Formula	Symmetry	Functional	Remark	ΔE_mix vs. Fm-3m TaC and Fm-3m NbC [meV/atom]
ordered Ta0.25Nb0.75C	Pm-3m, No. 221	PBEsol	doubtful: it includes the strain energy of another functional's geometry	-2.301
ordered Ta0.5Nb0.5C	P4/mmm, No. 123	PBE	-	-3.503